DFT results

Within PET-MAD-S 1.6 (machine-learned potential), an ultrathin sheet of Ge₂SSe (biaxially strained in plane by -1%) (remark: doubtful: it relaxed to a cell whose proportions differ from the given one's by over 8%; without LO-TO splitting) is found to have a highest phonon wavenumber at q = 0 (without LO–TO splitting) of 332 cm^-1.